Mo(110) (clean), band of the C-H stretch of CH3 bonded to Mo and Si (the lower in wavenumber of 2 such; 2 modes per cell) at the reacting site after the step SiMe3(NMe2) → SiMe3* + NMe2*, 1.1 nm² cell by PBEsol (remark: the product may have lower forms) → ⟨d⟩ of the stretching bonds 1.151 Å
zinc-blende GaAs, Zn-Li pair (Zn_Ga–Li_i), charge 0, C2v symmetry by HSE06 at r2SCAN's lattice → mean Li–As distance over 4 neighbors of the defect Li atom in a 64-site cell with one k-point 2.494 Å
bare tetragonal SrTiO3(001), SrO-ended, ordered monolayer of the thiol C12H26S (R-SH → RS* + H*, R = dodecyl, H* on a surface anion) by BEEF-vdW on rev-vdW-DF2 geometries (remark: this kind of calculation missed its lab check; at one density or more, protons moved, so the layer isn't quite the equation's product) → surface coverage giving the lowest energy per molecule, out of 3.3 and 4.95 3.30 molecules/nm²
silicon-doped GaAlAs2 (P-4m2) containing 6.8×10²⁰ cm⁻³ of substitutional Si_Ga (6.25% of that sublattice), ordered alloy, periodic array of neutral dopants, at the undoped r2SCAN lattice by r²SCAN (remark: the same calculation in HSE06 missed its lab check) → relative shift in the optical (conductivity) effective mass caused by the spin–orbit interaction (undoped host, rigid-band model, matched electron concentration) 0.0 %
pre-reaction complex of the gas-phase ligand exchange PtF6 + Ga(CH3)3 → Pt(CH3)F5 + Ga(CH3)2F, triplet by r2SCAN-D4//ωB97X-D3(BJ) (remark: not checked against measurements; strong spin-orbit coupling is left out) → ΔH(298 K) relative to separated reactants -264.7 kJ/mol
wurtzite ZnO (P63mc), Ga on Zn's site next to a vacancy of Zn, in its lowest form at each charge by HSE06 (remark: not checked against measurements) → lowest eigenvalue of the elastic dipole tensor in charge state 0 (positive for lattice expansion) 0.9 eV, second-largest principal component of the elastic dipole tensor for charge state 0 (positive if the defect expands the lattice) 1.5 eV, P1 in the 0 charge state (elastic dipole principal values ordered P1 ≥ P2 ≥ P3, positive for dilatation of the crystal) 2.2 eV
a-HfO2/a-Al2O3 interface with a nearby oxygen vacancy, 5.5 Å into the amorphous HfO2 from interface 1, at a site bonded to 3 Hf, Fermi level at the VBM of amorphous HfO2, against O2 molecules by HSE06 (remark: one site in one model; not checked against measurements) → defect formation energy E_f for q = 0 6.32 eV
gaseous InBr3(thf), name: tribromo(tetrahydrofuran)indium by binary-encounter-Bethe (BEB) theory on G0W0 levels//ωB97X-D3(BJ) (remark: not checked against measurements) → Maxwellian EII rate coefficient at kT_e = 2 eV 8.5e-16 m³/s, Maxwellian EII rate coefficient at kT_e = 3 eV 6.9e-15 m³/s, Maxwellian EII rate coefficient at kT_e = 5 eV 4.3e-14 m³/s, Maxwellian EII rate coefficient at kT_e = 10 eV 2.1e-13 m³/s
the reaction AlH(CH3)2* → Al(CH3)2* + H* on Al-terminated Al3Ta(110) precovered with 8.6 Cl per nm², 1.4 nm² cell by RPBE//rev-vdW-DF2 (remark: the surface itself rearranges; the layer rearranges into a lower form than its reference; the layer has a lower arrangement that the search missed; counts from the reactant's rearranged layer; may include a further rebuilding of the surface; the barrier may be too low, as DFT didn't follow the whole path; the reactant is unbound in this method, so this means little) → activation barrier relative to the adsorbed reactant 0.09 eV
thermal ALD of CuAl2 on Al-terminated θ-CuAl2(001) from Cu(P(CH3)3)(acac), then AlI3, then H2, doses: 10 Pa for 2 s then 100 Pa for 10 s then 100 Pa for 10 s, with 5 s purges, acac: acetylacetonate by a mean-field microkinetic model on RPBE//rev-vdW-DF2 (worse than guessing on published processes) (remark: this model missed its lab check; the precursor already loosens a ligand as it lands; the model has no sink for the precursor's carbon, so any that stays limits growth; saturation is unsure, as dense layers rebuild the surface; no growth of CuAl2, with solid Al2O3 favoured; that may be false, as this functional puts deposition too far uphill) → net Al GPC at 300 °C -0.053 atoms/nm², net Cu GPC at 300 °C -0.027 atoms/nm²
Y-doped tetragonal HfO2 (P42/nmc, 12.5% cation substitution, 3.12% of O sites vacant for charge compensation) with dopants sequentially filling adjacent cation planes perpendicular to the b axis of the polar phase, stress-free, Hf28Y4O62 cell by LDA (remark: the tetragonal cell is distorted, and is tetragonal only on average) → shortest pseudocubic lattice parameter 5.058 Å, intermediate edge length of the pseudocubic cell 5.065 Å, longest pseudocubic axis 5.080 Å
V at the Cu Σ3 (112)[1-10] symmetric tilt GB (fcc), one solute atom per 0.63 nm² by r²SCAN (remark: only its sign was checked against measurements) → Rice-Wang ΔW_sep per solute, most favorable free-surface site on either side of the fracture (< 0 embrittling) 0.11 eV, change in work of separation per unit area (solute at its most stable site on either fracture surface) 0.03 J/m2
unmodified iridium (111), ordered monolayer of the thiol C12H23F3S (R-SH → RS* + ½ H2, R = 12,12,12-trifluorododecyl), 3.93 molecules per nm², 1 per cell by r2SCAN+rVV10 on rev-vdW-DF2 geometries (remark: not checked against measurements) → φ (uncoated substrate) 5.63 eV
WSe2 (2H polytype, P63/mmc) containing 6.7×10²⁰ P atoms per cm³ on 2.08% of its Se lattice sites, bulk layered crystal, periodic array of neutral dopants, at the undoped r2SCAN+rVV10 lattice, no spin-orbit coupling by HSE06 on r2SCAN+rVV10 geometries (remark: not checked against measurements) → depth of EF below the valence-band edge for rigid undoped-host bands with the same hole count 0.295 eV, density of states at the Fermi energy for a rigid-band model of the pristine host with equal hole density 5.2e+21 per eV per cm³
O vacancy holding one H in amorphous Ga-Sn oxide (Ga:Sn = 1:1), mean over sites by HISS (remark: a learned potential made the glass; not checked against measurements; leaves out levels buried in the valence band, so may be too shallow; some of its traps are shallow in r2SCAN, and may ionise in a larger cell) → filled Kohn-Sham defect level relative to the conduction band minimum, charge -1 -1.39 eV
Si3N4 on the polar planes of Al0.25Ga0.75N, Si atom (bonded to 3 N at 1.70 to 1.77 Å and 1 Se at 2.30 Å; bonded to the added Se; 2.1 Å into the amorphous Si3N4 from the interface at the metal face (0001) of Al0.25Ga0.75N) at an N dangling bond (backed by two Si and one Al) with Se in place of the N (charge +2; 1.4 Å into the amorphous Si3N4 from the interface at the metal face (0001) of Al0.25Ga0.75N) in a stack by r2SCAN ΔSCF on HSE06 geometries (remark: atoms' shifts narrowly missed their lab check; one small model of the interface; includes a wider rearrangement of the stack; its carriers may lie in a trap of the stack's own; a bond of the stack has broken; the frozen core made Si's shifts 12% too large in test molecules) → Si 2p XPS peak shift toward higher binding energy from the average position inside the amorphous Si3N4 before the defect is introduced 0.44 eV
h-BN, Mg-Si pair (Mg_B–Si_B), at the measured lattice, charge +1, spin 1/2, about C1 symmetry, nucleus: B with 3 N at 1.44 to 1.45 Å, 1.44 Å from the atom with the most spin by r2SCAN on HSE06 geometries → e²qQ/h for ¹¹B 3.69 MHz, net unpaired spin inside the atomic Voronoi polyhedron 0.001 electrons
Co(0001) (clean surface), Zr atom (bonded to 4 Cl, and to 3 Co of the surface) of intact adsorbed ZrCl4, coverage 1.19 per nm² by RPBE ΔSCF on r2SCAN+rVV10 geometries (remark: not checked against measurements; about the mean of a spin-split line; less sure for a transition metal in a compound) → Zr 3d5/2 BE shift from Zr with 4 bonded Cl neighbors in ZrCl4 vapor (WF of the adsorbate-free surface added) -4.10 eV
a-In-Zn-O (cation ratio In:Zn = 1:1), Zn atom (bonded to 3 O; to 4 O without the defect; 1.68 Å from the defect) at an O vacancy (charge 0; the missing O was bonded to 2 In and 2 Zn; nearest metals In at 1.4 Å, Zn at 1.7 Å, In at 2.6 Å, Zn at 2.7 Å and Zn at 3.0 Å) by r²SCAN (remark: not checked against measurements; a learned potential made the glass; it may ionize in a larger cell; with the core hole its sign may differ) → initial-state Zn 1s core-level binding energy shift relative to the Zn average in the defect-free film 0.77 eV, initial-state Zn 1s core-level binding energy shift relative to the same atom in the defect-free structure 0.68 eV
BAs (F-43m) with Ge on 6.25% of the As sites (2.3×10²¹ cm⁻³), periodic array of neutral dopants, at the undoped r2SCAN lattice, no spin-orbit coupling by TASK on r2SCAN geometries (remark: not checked against measurements) → ratio of free-hole concentration to dopant concentration 1
the aqueous cleavage of the Si-O bond of Si(OSiH3)F2-OSiH3 (a cluster model of SiO2) by acid hydrolysis with H3O⁺, 6 further explicit waters, etchant at 1 mol/L, associative path by r2SCAN-D4/SMD//B3LYP-D4 (remark: this method missed its lab check; probably too high, as the hydronium must stay beside the bond) → free energy of activation ΔG_act (25 °C, max. rise from reactants or any prior minimum) 56.1 kJ/mol, common logarithm of the transition-state theory (TST) rate per bond per second in 1 molar etchant at 25 °C 3.0
reaction Ni(iPr-dad)2(g) + 2 H2(g) + 2 SiH4(g) → NiSi2(s) + 8 C2H4(g) + 4 NH3(g), iPr-dad: 1,4-diisopropyl-1,4-diazabutadiene by ωB97M(2) with measured sublimation enthalpies and rev-vdW-DF2's formation energy of the solid (remark: the same calculation in ωB97M-V missed its lab check) → ΔH(298 K) of reaction 1.24 eV
CH3CHO* dissociating to CH3CO* + H* on Al/Cu-terminated η2-CuAl(001) (b < c < a) by rev-vdW-DF2 → d(C–H) at the transition state for the bond being cleaved 1.83 Å, rigid-slab imaginary frequency at the first-order saddle point, given as a positive number 521 cm-1, q_Bader(ads) at the TS -1.61 e, ZPE(TS) − ZPE(reactant state) -0.16 eV
reaction Ru(cymene)(chd)* → Ru(cyclo[C(CH(CH3)2)CHCHC(CH2)CHCH])(chd)* + H* on Ru(0001) precovered with 7.5 O per nm², 1.59 nm² cell, chd: 1,3-cyclohexadiene, cymene: p-cymene by optB88-vdW//rev-vdW-DF2 (remark: the same calculation in rev-vdW-DF2 missed its lab check on clean surfaces' barriers; it binds differently on the clean surface) → change in apparent activation energy relative to the clean surface, both measured from the gas phase 0.57 eV
orthorhombic Hf0.5Zr0.5O2 between TiN(111) electrodes with 5.6 more O per nm², O atom (bonded to 1 Hf at 2.07 Å and 3 Ti at 2.09 to 2.34 Å; 2.9 Å from the defect's centre; 1.3 Å outside the electrode's outer plane that the polarization points towards) at Cl on N's site (0.9 Å into the electrode from the electrode's outer plane that the polarization points towards) in a stack by r2SCAN ΔSCF (remark: atoms' shifts narrowly missed their lab check; one small model of the interface; the oxide has a head-to-head domain wall) → XPS binding-energy shift of O 1s from the same atom's defect-free value -0.21 eV
Si (Fd-3m), substitutional Se on the Si site at the interstitial-type Frank partial dislocation, Burgers vector 1/3⟨111⟩, line along ⟨110⟩, fault plane (111), core structure: 5/7 ring, with every atom fourfold, one defect per 15.4 Å of line by r²SCAN (remark: this method missed its lab check) → Eb to the dislocation (Eb > 0 attractive), EF − E_VBM = 0.16 eV 1.03 eV, Eb to the dislocation (Eb > 0 attractive), EF − E_VBM = 0.42 eV 1.36 eV
TiTaN2 (I41/amd), O at a vacancy trap on the N sublattice by r2SCAN+rVV10 on rescaled r2SCAN geometries (remark: not checked against measurements; the real crystal is probably full of vacancies, unlike this ideal one) → log₁₀(N_vac/N_host) for a trapped O fraction of 0.5 at T = 100 °C -56.1, log₁₀(N_vac/N_host) for a trapped O fraction of 0.5 at T = 400 °C -31.5, log₁₀(N_vac/N_host) for a trapped O fraction of 0.5 at T = 800 °C -20.1
Pt(111) (clean surface), N atom (bonded to 2 C and Hf; one of 2 alike) of intact adsorbed Hf(NMe2)4, coverage 0.94 per nm² by PBEsol ΔSCF on r2SCAN+rVV10 geometries (remark: not checked against measurements) → N 1s core-level shift relative to N bonded to 2 C and Hf in gas-phase Hf(NMe2)4 (adsorbate-free surface's work function added) 0.27 eV
the gas-phase insertion NiCl2 + SiHCl → Ni(SiHCl2)Cl by ωB97M-V//ωB97X-D3(BJ) (remark: this method missed its lab check on activation energies; spin-contaminated; part of the path wasn't followed, so the barrier may be higher) → enthalpy of the singlet transition state relative to the separated reactants at 298 K -75.0 kJ/mol
SiC (P63mc), arsenic on the silicon sublattice at a threading edge dislocation with b = 1/3⟨11-20⟩, 4H polytype, Burgers vector 1/3⟨11-20⟩, line along [0001], glide plane (1-100), lowest core structure found, one defect per 10.1 Å of line by HSE06 on r2SCAN geometries (remark: the same calculation in r2SCAN missed its lab check in Si; may not be converged with the cell's size; a better reconstructed core would probably bind less) → Eb to the dislocation (Eb > 0 attractive), EF − E_VBM = 0.97 eV 1.06 eV, Eb to the dislocation (Eb > 0 attractive), EF − E_VBM = 1.89 eV 2.10 eV
Nb2N (P-31m), Hf diffusing by the vacancy mechanism, on Nb's site, paired with a vacancy of Nb by RPBE on r2SCAN geometries (remark: not checked against measurements) → solute–vacancy binding energy (positive = attractive) 0.01 eV
ZnSnO3 in the amorphous state, reaction Sn-O + H2O → Sn-OH + H-O of one molecule with one Sn-O bond, at one 2.15 Å bond picked for a low transition state, with the attacked Sn bonded to 6 O, and the leaving O to 2 Sn and 1 Zn at angles of 102° and 103° to the bond, in the product by r2SCAN+rVV10 (remark: a learned potential made the glass; other bonds change too; the attacked bond doesn't fully break) → separation between the Sn under attack and the departing O 2.21 Å, separation between the Sn under attack and the incoming molecule's O 2.03 Å, separation between the incoming molecule's O and the transferred H 2.32 Å, r(leaving O···transferred H) 1.06 Å